Computed values

Task: estimate the GGA-PBEsol result for a neutral B vacancy (site 2 of 3) in GaAl2B3N6 (Cm) (36-atom cell).
Answer: mean outward NN displacement Δr around the defect 0.328 angstrom and greatest distance moved by any host atom 0.376 angstrom

Task: estimate the rVV10 result for the neutral tellurium vacancy (VTe) (site 3 of 3) in MoSTe₃W (P3m1, trigonal) (24-atom cell).
Answer: mean outward NN displacement Δr around the defect 0.025 angstrom and greatest distance moved by any host atom 0.113 angstrom

Task: estimate the GGA-PBEsol result for the neutral germanium vacancy (VGe) (site 1 of 2) in BaGe₄Rh₄Sr (C2/m, monoclinic) (30-atom cell).
Answer: mean outward NN displacement Δr around the defect 0.018 angstrom and greatest distance moved by any host atom 0.128 angstrom

Q: What does GGA-PBE give for a neutral germanium-on-carbon antisite (GeC) (next to 1 Ge and 3 Si) in ordered Ge₀.₅Si₀.₅C (R3m, rhombohedral) (28-atom cell)?
A: The mean outward NN displacement Δr around the defect is 0.275 angstrom and the greatest distance moved by any host atom is 0.278 angstrom.

Q: What does GGA-PBEsol give for the neutral indium vacancy (VIn) in NaCl-type InTe (32-atom cell)?
A: The mean outward NN displacement Δr around the defect is 0.016 angstrom and the greatest distance moved by any host atom is 0.029 angstrom.

Q: What does GGA-PBEsol give for a neutral antimony-on-aluminum antisite (SbAl) (site 6 of 6) in Al₂BiSb (Pm, monoclinic) (24-atom cell)?
A: The mean outward NN displacement Δr around the defect is 0.239 angstrom and the greatest distance moved by any host atom is 0.330 angstrom.

Task: estimate the GGA-PBEsol result for a neutral N vacancy (next to 3 Ti and 3 Zr) in HfZrTiN3 (P3m1) (24-atom cell).
Answer: mean outward NN displacement Δr around the defect 0.066 angstrom and greatest distance moved by any host atom 0.098 angstrom

Q: What does r²SCAN give for a neutral O vacancy in HfZrO4 (I41/a) (24-atom cell)?
A: The mean outward NN displacement Δr around the defect is -0.052 angstrom and the greatest distance moved by any host atom is 0.188 angstrom.

Task: estimate the GGA-PBEsol result for the neutral silicon vacancy (VSi) in GeSiW (I4mm, tetragonal) (27-atom cell).
Answer: mean outward NN displacement Δr around the defect -0.016 angstrom and greatest distance moved by any host atom 0.218 angstrom

Q: What does DFT-LDA give for the neutral titanium vacancy (VTi) in BrClTi (P4/nmm, tetragonal) (24-atom cell)?
A: The mean outward NN displacement Δr around the defect is 0.173 angstrom and the greatest distance moved by any host atom is 0.239 angstrom.

Task: estimate the PBE+D3(BJ) result for a neutral germanium-on-tin antisite (GeSn) in GeSe₆Sn₂ (C2/m, monoclinic) (27-atom cell).
Answer: mean outward NN displacement Δr around the defect -0.107 angstrom and greatest distance moved by any host atom 0.120 angstrom

Q: What does PBE+D3(BJ) give for a neutral selenium-on-sulfur antisite (SeS) in SSeW (P3̄m1, trigonal) (24-atom cell)?
A: The mean outward NN displacement Δr around the defect is 0.026 angstrom and the greatest distance moved by any host atom is 0.027 angstrom.

Q: What does GGA-PBEsol give for the neutral bromine vacancy (VBr) in ordered KBr₀.₇₅Cl₀.₂₅ (Im3̄m, cubic) (32-atom cell)?
A: The mean outward NN displacement Δr around the defect is 0.011 angstrom and the greatest distance moved by any host atom is 0.035 angstrom.

Task: estimate the r²SCAN result for the neutral germanium vacancy (VGe) (site 3 of 5) in ordered Ge₂.₅Si₀.₅N₄ (Pm, monoclinic) (28-atom cell).
Answer: mean outward NN displacement Δr around the defect 0.084 angstrom and greatest distance moved by any host atom 0.315 angstrom

Q: What does GGA-PBEsol give for the neutral iodine vacancy (VI) in Ba₂ISb (P3m1, trigonal) (36-atom cell)?
A: The mean outward NN displacement Δr around the defect is -0.030 angstrom and the greatest distance moved by any host atom is 0.090 angstrom.

Task: estimate the GGA-PBE result for a neutral niobium-on-phosphorus antisite (NbP) (next to 2 Nb and 4 Ta) in ordered Ta₀.₅Nb₀.₅P (Imm2, orthorhombic) (36-atom cell).
Answer: mean outward NN displacement Δr around the defect 0.124 angstrom and greatest distance moved by any host atom 0.241 angstrom

Task: estimate the r²SCAN result for a neutral Ti vacancy (site 1 of 3) in ZrTi3O8 (P2) (24-atom cell).
Answer: mean outward NN displacement Δr around the defect 0.150 angstrom and greatest distance moved by any host atom 0.556 angstrom

Task: estimate the r²SCAN result for a neutral lanthanum-on-ruthenium antisite (LaRu) in As₂LaRu₂ (I4/mmm, tetragonal) (25-atom cell).
Answer: mean outward NN displacement Δr around the defect 0.368 angstrom and greatest distance moved by any host atom 0.369 angstrom

Q: What does GGA-PBEsol give for a neutral arsenic-on-aluminum antisite (AsAl) in AlAsPt₂Ti₂ (Pmn2₁, orthorhombic) (24-atom cell)?
A: The mean outward NN displacement Δr around the defect is 0.002 angstrom and the greatest distance moved by any host atom is 0.087 angstrom.

Task: estimate the GGA-PBE result for a neutral Ni vacancy in NiO (R-3m) (28-atom cell).
Answer: mean outward NN displacement Δr around the defect 0.186 angstrom and greatest distance moved by any host atom 0.188 angstrom

Q: What does GGA-PBEsol give for a neutral S vacancy (next to 1 Hf, 3 S and 3 Zr) in HfZr2S6 (P-3m1) (36-atom cell)?
A: The mean outward NN displacement Δr around the defect is -0.176 angstrom and the greatest distance moved by any host atom is 0.664 angstrom.

Q: What does GGA-PBE give for a neutral indium-on-antimony antisite (InSb) (site 1 of 2) in In₃PSb₂ (P3m1, trigonal) (24-atom cell)?
A: The mean outward NN displacement Δr around the defect is 0.016 angstrom and the greatest distance moved by any host atom is 0.073 angstrom.

Task: estimate the r²SCAN result for the neutral indium vacancy (VIn) in Ag₃Au₃In₂ (P2, monoclinic) (32-atom cell).
Answer: mean outward NN displacement Δr around the defect -0.084 angstrom and greatest distance moved by any host atom 0.271 angstrom

Q: What does GGA-PBEsol give for the neutral bromine vacancy (VBr) in ordered KCl₀.₅Br₀.₅ (R3̄m, rhombohedral) (28-atom cell)?
A: The mean outward NN displacement Δr around the defect is -0.005 angstrom and the greatest distance moved by any host atom is 0.006 angstrom.

Q: What does GGA-PBEsol give for the neutral aluminum vacancy (VAl) in ordered In₀.₅Al₀.₅P (Pmc2₁, orthorhombic) (32-atom cell)?
A: The mean outward NN displacement Δr around the defect is -0.245 angstrom and the greatest distance moved by any host atom is 0.337 angstrom.

Q: What does r²SCAN give for a neutral boron-on-phosphorus antisite (BP) in B₃NP₂ (Imm2, orthorhombic) (30-atom cell)?
A: The mean outward NN displacement Δr around the defect is -0.121 angstrom and the greatest distance moved by any host atom is 0.193 angstrom.

Q: What does PBE+D3(BJ) give for a neutral B vacancy (site 5 of 5) in AlB5N3P3 (Cm) (36-atom cell)?
A: The mean outward NN displacement Δr around the defect is 0.117 angstrom and the greatest distance moved by any host atom is 0.983 angstrom.

Q: What does GGA-PBEsol give for a neutral Al vacancy (next to 9 Al and 3 Cd) in CdAl4 (R-3m) (35-atom cell)?
A: The mean outward NN displacement Δr around the defect is -0.072 angstrom and the greatest distance moved by any host atom is 0.246 angstrom.

Q: What does GGA-PBEsol give for a neutral In-on-Ga antisite (site 2 of 2) in In2GaAlN4 (P3m1) (48-atom cell)?
A: The mean outward NN displacement Δr around the defect is 0.161 angstrom and the greatest distance moved by any host atom is 0.167 angstrom.

Q: What does DFT-LDA give for the neutral germanium vacancy (VGe) (site 10 of 10) in Ge₁₀SiSn (Pm, monoclinic) (24-atom cell)?
A: The mean outward NN displacement Δr around the defect is -0.460 angstrom and the greatest distance moved by any host atom is 1.972 angstrom.

Task: estimate the r²SCAN result for the neutral oxygen vacancy (VO) (site 8 of 11) in O₅Ta₂ (Cm, monoclinic) (42-atom cell).
Answer: mean outward NN displacement Δr around the defect -0.043 angstrom and greatest distance moved by any host atom 0.171 angstrom

Task: estimate the GGA-PBEsol result for the neutral arsenic vacancy (VAs) (site 2 of 2) in As₂In₃P (P3m1, trigonal) (24-atom cell).
Answer: mean outward NN displacement Δr around the defect -0.253 angstrom and greatest distance moved by any host atom 0.713 angstrom